Formula & Space group & Method & Calculated bandgap energy [eV] \\
\hline
NaZn(CO3)2 & R-3 & hybrid DFT (HSE06) & 0.0 \\
FePd2 & Immm & DFT (r2SCAN) & 0.0 \\